Calculated properties

Calculations on L12 Co₃Pt with r2SCAN meta-GGA yield a net magnetic moment of 1.59 μB/atom.

Calculations on ZnCrTiSe₃S [No. 8] with r²SCAN+rVV10 (remark: the magnetic order is undecided) yield a net magnetic moment of 0.50 μB/atom.

Calculations on CuMoO₃ [No. 11] with r2SCAN meta-GGA yield a net magnetic moment of 0.00 μB/atom.

With r2SCAN meta-GGA, we obtain for Sc₃PtC₄ [No. 71] a net magnetic moment of 0.00 μB/atom.

Calculations on SrW₅Ge₃ [No. 51] with r2SCAN meta-GGA yield a net magnetic moment of 0.00 μB/atom.

Calculations on Ru₂B₃ [No. 194] with r2SCAN meta-GGA yield a net magnetic moment of 0.00 μB/atom.

Calculations on Ba2SnMo2N4 [P21] with r2SCAN meta-GGA yield a net magnetic moment of 0.00 μB/atom.

Calculations on RbLiFe₂O₄ [No. 146] with r²SCAN+U yield a net magnetic moment of 0.00 μB/atom.

With r2SCAN meta-GGA, we obtain for Mo₅N₄ [No. 162] a net magnetic moment of 0.00 μB/atom.

With HSE06 hybrid DFT, we obtain for MgInAlSiAs4 [I-4] a net magnetic moment of 0.00 μB/atom.

With r2SCAN meta-GGA, we obtain for CoRu3Ga4 [P4/mmm] a net magnetic moment of 0.00 μB/atom.

With r2SCAN meta-GGA, we obtain for Y₄CoSi₂ [No. 6] a net magnetic moment of 0.17 μB/atom.

Calculations on Ag₃AlP₂ [No. 4] with r²SCAN+rVV10 yield a net magnetic moment of 0.00 μB/atom.

Calculations on Si₂O₃S [No. 4] with r²SCAN+rVV10 yield a net magnetic moment of 0.00 μB/atom.

With r²SCAN+rVV10, we obtain for Ti₄CO₂ [No. 164] a net magnetic moment of 0.00 μB/atom.

With r2SCAN meta-GGA, we obtain for BaVC [No. 129] (remark: the magnetic order is undecided) a net magnetic moment of 0.01 μB/atom.